Sr6GaN5 (P63/mcm) was studied in r2SCAN, where its temperature derivative of the conduction band minimum energy at 300 K without thermal expansion equals -0.13 meV/K, its CBM ZPR (fixed lattice) equals -59 meV and its conduction band edge shift at 300 K (fixed lattice) equals -80 meV.
Ba4 C1 Ca1 Cu2 O9 (Amm2, #38) was studied in r2SCAN (remark: Its Cu is formally divalent, but has no moment here. Opposed spins weren't tried, and may lie lower and have a far wider gap, so this state and its values may be false), where its powder d_eff equals 3.94 pm/V, its largest nonlinear optical coefficient d with fundamental and second harmonic polarised in the same direction equals 6.95 pm/V and its Miller's ratio equals 0.135 pm/V.
Within r²SCAN + SOC, electrons in Mg2C3 (C2/m) is found to have a S (300 K, doping 1e+18 cm⁻³) of -414 μV K⁻¹, a S (300 K, doping 1e+19 cm⁻³) of -225 μV K⁻¹, a S (300 K, doping 1e+20 cm⁻³) of -104 μV K⁻¹ and a S (300 K, doping 1e+21 cm⁻³) of -44 μV K⁻¹.
Within r2SCAN, Ga1 Ni1 Se8 V3 (R3m, #160) (T = 300 K) is found to have a size of cubic forces relative to harmonic forces in per cent for classical thermal motion of 18, a percentage of the inverse lifetime of heat-carrying phonons due to four-phonon collisions of 6 and a coherence contribution to lattice thermal conductivity in percent of 5.
Electrons in CdGa4As4S (R3m) was studied in r²SCAN + SOC, where its S (900 K, doping 1e+18 cm⁻³) equals -306 μV K⁻¹ and its S (900 K, doping 1e+19 cm⁻³) equals -152 μV K⁻¹.
Within r²SCAN+rVV10, PbSeO3 (P21/m) is found to have a computed smallest same-k valence-to-conduction gap with SOC of 3.18 eV. Experiment gives it a band gap of 3.17 eV.
Within r²SCAN+rVV10, Ag2 Sn1 Te3 (Cmc21, #36) (T = 300 K) is found to have a size of cubic forces relative to harmonic forces in per cent for classical thermal motion of 25, a percentage of the inverse lifetime of heat-carrying phonons due to four-phonon collisions of 35 and a coherence contribution to lattice thermal conductivity in percent of 15.
Within r²SCAN+rVV10, As1 Se3 Tl3 (R3m, #160) is found to have an average phonon frequency of the Tl atoms of 43 1/cm, an average phonon frequency of the As atoms of 167 1/cm and an average phonon frequency of the Se atoms of 111 1/cm.